DFT results

compound	space group	case	lab value	method	remark	result
TlCd2PN4	Pmn2_1, orthorhombic	-	-	r2SCAN+rVV10	doubtful: it includes the strain energy of another functional's geometry	formation enthalpy -0.05 eV atom⁻¹
TiMnIrNi	Pmmm	-	-	MACE-MPA-0 (machine-learned potential)	not the ground state	lowest zone-centre optic mode frequency (negative when imaginary) 144.3 1/cm
CaN2Cl2	C2/m, monoclinic	+1.6% equibiaxial strain in (001)	-	MACE-MPA-0+D3(BJ) (machine-learned potential)	-	lowest zone-centre optic mode frequency (negative when imaginary) 53.00 1/cm
Sr5BaSi2O10	Fmm2, orthorhombic	-3.6% equibiaxial strain in (001)	-	evGW@r2SCAN	-	calculated energy band gap 6.18 eV
Ag2HgSiTe2Se2	Pc	-	-	DFT (PBEsol)	-	highest Gamma-point phonon wavenumber of the calculated cell 401.6 1/cm; ΔH_mix relative to Ag2HgSiTe4 (Pmn21) and Ag2HgSiSe4 (Pmn21) 3.971 meV/atom
In3GaP3As	Amm2	-	-	evGW0@r2SCAN	-	calculated energy band gap 1.30 eV
CdSr2O3	Immm, orthorhombic	-	-	DFT (PBEsol)	-	formation enthalpy -2.13 eV atom⁻¹
silicon diselenide (SiSe2)	C222_1, orthorhombic	-	SiSe2 (phase not stated): band gap 2.4 eV	hybrid DFT (HSE06)	-	calculated energy band gap 2.88 eV
CuLa4Mg	P4/mmm, tetragonal	-	-	PET-MAD-S 1.6 (machine-learned potential)	doubtful: it relaxed to a cell whose proportions differ from the given one's by over 8%	bulk modulus B 31 GPa
wurtzite ZnS	P63mc	+2% biaxial strain in the (10-10) plane, other dimensions held	unstrained ZnS (2H, P63mc): band gap 3.91 eV (2 K, gap at Gamma)	hybrid DFT (HSE06)	-	calculated energy band gap 3.04 eV
PbFeMn2	P4/mmm, tetragonal	-	-	BEEF-vdW	-	near-Fermi-level density of states (DOS, window half-width ≈ 0.2 eV) 0.681 states/eV per atom; average vF 2.389 10⁵ m/s; spin polarization near the Fermi level -42.71 %; maximum site-projected spin moment 3.083 Bohr magnetons
AlPt7	Fm-3m, cubic	using the Ir7Al cell parameters	-	DFT (PBEsol)	doubtful	near-Fermi-level density of states (DOS, window half-width ≈ 0.2 eV) 0.967 states/eV per atom
Ag2MgSiS4	I-42m, tetragonal	-	-	DFT (PBEsol)	-	static dielectric constant 8.4
MgIrZn2	P4/mmm	-	-	hybrid DFT (HSE06)	-	near-Fermi-level density of states (DOS, window half-width ≈ 0.2 eV) 0.343 states/eV per atom; average vF 7.310 10⁵ m/s; arithmetic mean of the Voigt and Reuss shear moduli 53.19 GPa; aggregate Young's modulus Y (VRH) 139.8 GPa; elastic stiffness constant C11 163.3 GPa; elastic stiffness constant C12 111.8 GPa
In3B2P2As3	R3m, rhombohedral	-	-	r2SCAN+D3(BJ)-ATM+SOC	-	atomic volume 21.2 Å³/atom
Ca3SeC3	P-6m2, hexagonal	-1.5% uniaxial deformation along [0001]	-	SevenNet-l3i5 (machine-learned potential)	without LO-TO splitting	top zone-centre optical mode 1756 1/cm